Computed values

According to HSE06, on r²SCAN's cells, sodium actinium oxide (Na3AcO3) in Pm-3m, no. 221 has a pressure coefficient of the HSE06 band gap of -32.7 meV per GPa and a HSE06 band gap volume deformation potential of 2.36 eV.
At the DFT-r2SCAN level, ordered PtCd0.5Zn1.5 in Cmmm, no. 65 shows an E_f of -0.5 eV/atom.
At the r²SCAN+rVV10 level, CsSnSbSe3 in Cm shows an average volume per atom of 35 Å³/atom.
According to DFT-PBE, gadolinium manganese chloride (GdMnCl) in P63/mmc, no. 194 has a maximum atomic magnetic moment μ_max of 6.93 μB, a μ0M of 1.08 T, a magnitude of the spin polarization at the Fermi level of 34 % and an E(lowest non-FM order) − E(FM) of 0.0 meV per magnetic atom.
Measurements on Rb2WCl6 (Fm-3m) find a formation enthalpy of -1429 kJ/mol (single crystal, 298 K). At the HSEsol level, rubidium tungsten chloride (Rb2WCl6) in I4/mmm, no. 139 shows an E_f of -1.5 eV/atom.
At the an optimally tuned hybrid (PBE-based, with a spin-orbit correction) level, SrGeO3 in Pm-3m, no. 221 shows a computed Eg^dir − Eg (optimally tuned hybrid) of 0.69 eV.
According to DFT-r2SCAN, WMn4B5 in I41/a has a maximum atomic magnetic moment μ_max of 2.44 μB, a μ0M of 1.22 T, a magnitude of the spin polarization at the Fermi level of 36 % and an E(lowest non-FM order) − E(FM) of 9 meV per magnetic atom.
At the DFT-r2SCAN level, Ag2FeIO6 in P21/c, no. 14 shows a magnetic moment per atom of 0.0 μB per atom.
At the DFT-PBE level, Rb2UO4 in I4/mmm shows a computed bandgap energy of 1.9 eV.
At the DFT-PBE level, gadolinium ruthenium silicide (GdRu4Si4) in P4/nmm, no. 129 shows an average volume per atom of 15 Å³/atom.
At the AFQMC on cohesion (against r²SCAN+rVV10) level, ordered AgI0.5Br0.5 in P4/mmm, no. 123 shows a cohesive energy correction ΔE_coh from AFQMC of -0.11 eV/atom.
According to DFT-HSE06, manganese iron selenide (MnFe2Se4) in I-42m, no. 121 has a computed bandgap energy of 1.2 eV.
At the DFT-PBE level, lithium lanthanum arsenide (Li3LaAs2) in P-3m1, no. 164 shows a computed bandgap energy of 0.5 eV.
At the DFT-HSE06 level, strontium platinum hydride (Sr2PtH6) in I4/mmm, no. 139 shows a computed bandgap energy of 1.9 eV.
According to r²SCAN+D4, As2O3 in P4122, no. 91 has a magnetic moment per atom of 0.0 μB per atom.
According to DFT-r2SCAN, titanium cobalt hydride (Ti2CoH6) in Fm-3m, no. 225 has a maximum atomic magnetic moment μ_max of 0.56 μB, a μ0M of 0.40 T, a magnitude of the spin polarization at the Fermi level of 38 % and an E(lowest non-FM order) − E(FM) of 10 meV per magnetic atom.
According to r²SCAN+U, barium manganese technetium oxide (Ba3MnTc2O9) in R-3m, no. 166 has an average volume per atom of 14 Å³/atom.
At the r²SCAN+rVV10 level, francium cadmium tin telluride (Fr2CdSnTe4) in I-42m, no. 121 shows a density of 6.10 g cm⁻³ and an energy above the lowest-energy combination of other phases of -11 meV per atom.
According to r²SCAN linear response, strontium chromium technetium oxide (Sr2CrTcO6) in I4/m, no. 87 has a magnon band width W_mag (linear-response method) of 195 meV, a Curie-Weiss temperature from linear response of 683 K, a magnon stiffness (linear response) of 932 meV Å² and a TC^MFA (linear response) of 683 K.
Experimentally, LuPO4 (I41/amd) has a band gap of 8.3 eV. According to DFT-HSE06, zircon-type LuPO4 in I41/amd has a computed bandgap energy of 8.0 eV.
According to DFT-PBE, magnesium copper phosphide (MgCuP) in Pnma, no. 62 has an average volume per atom of 15 Å³/atom.
According to DFT-r2SCAN, the Ti-Ni-Ga compound TiNiGa in P63/mmc, no. 194 has a density of 7.13 g cm⁻³, an energy above the lowest-energy combination of other phases of 36 meV per atom, a cohesive energy of the solid of 4.60 eV/atom and an electronic density of states at the Fermi level N(EF) of 0.45 per eV per atom.
In experiments on BaY2S4 (CaFe2O4 type, Pnma), the density is 4.1 g/cm³ (pycnometry). At the r²SCAN+rVV10 level, BaY2S4 in C2/m shows a density of 4.06 g cm⁻³ and a cohesive energy of the solid of 5.74 eV/atom.
In experiments on AuAl (β), the formation enthalpy is -77.4 kJ/mol. According to DFT-r2SCAN, the Au-Al compound AuAl in Pnma, no. 62 has an E_f of -0.4 eV/atom.
According to r²SCAN+U+rVV10, Fe3Br5F2 in C2/m has a maximum atomic magnetic moment μ_max of 3.95 μB, a μ0M of 0.00 T and an E(lowest non-FM order) − E(FM) of -19 meV per magnetic atom.
At the DFT-r2SCAN level, nickel manganese tantalum oxide (NiMn2TaO6) in P1, no. 1 shows an average volume per atom of 11 Å³/atom.
According to r²SCAN+rVV10, Tl2Hg3Se4 in Pnna has an E_f of -0.3 eV/atom.
At the DFT-PBE level, thallium copper thorium selenide (TlCuThSe3) in Cmcm, no. 63 shows an E_f of -1.1 eV/atom.
At the DFT-r2SCAN level, sodium lead oxide (Na2Pb2O3) in I213, no. 199 shows a magnetic moment per atom of 0.0 μB per atom.
According to DFT-r2SCAN, KCrFeP2 in P4/nmm has a maximum atomic magnetic moment μ_max of 2.52 μB, a μ0M of 0.00 T, a magnitude of the spin polarization at the Fermi level of 0.0 % and an E(lowest non-FM order) − E(FM) of -131.8 meV per magnetic atom.
According to PBEsol+DMFT at 600 K with a fixed double counting, paramagnetic, calcium actinium vanadium oxide (CaAcV2O6) in Imm2, no. 44 (double counting: fixed, kelvin: 600) has a computed paramagnetic-phase band gap from dynamical mean-field theory of 0.0 eV, a DMFT quasiparticle mass enhancement m*/mb of 2.3, a Sommerfeld parameter γ per f.u. in dynamical mean-field theory (DMFT) of 24.5 mJ/(mol K²), a largest long-lived local moment of the paramagnet along a single axis from dynamical mean-field theory of 0.9 μB and a max. local √⟨m_z²⟩ (DMFT) of 1.79 μB.
At the r²SCAN+D4 level, BiSbTe3 in R3m, no. 160 shows an average volume per atom of 34 Å³/atom.